First-principles data

We ran DFT (r2SCAN) on tetragonal Sr2Au4SnGe3 (space group P-4m2) and found that its density of states at the Fermi energy including spin-orbit interaction is 0.35 per eV per atom.